Q: What does DFT (PBEsol) give for C4 Ca3 Fe4 La1 (I4mm, No. 107)?
A: The density of states within about 0.4 eV of the Fermi energy is 0.771 states/eV per atom.